MnNpCl5 [No. 15] by r2SCAN+U+rVV10 → [101] hole mass 1.5 m_0
Pu2P3N7 [No. 18] by r²SCAN → electron DOS effective mass 8.7 m_0, NC (300 K) 6.5e+20 cm^-3, spacing of the two lowest conduction bands in the spin channel of the CBM 0.00 eV, energy of the opposite-spin conduction band minimum above the CBM 1.20 eV, hole eff. mass 16 m_0, density of states effective mass of holes 9.2 m_0
Ca5RhAg4 [No. 123] by r²SCAN → L* 85, a* value -1, b* coordinate in CIELAB colour space 5, CIELAB chroma C* 5
BaAl4Se7 [Pc] by r2SCAN+rVV10 → K/G 1.99, longitudinal elastic wave velocity (vl) 3.74 km/s, speed of sound (transverse waves) 2.05 km/s, vm 2.28 km/s, Debye temperature θD 229 K, minimum lattice contribution to the thermal conductivity 0.49 W/m-K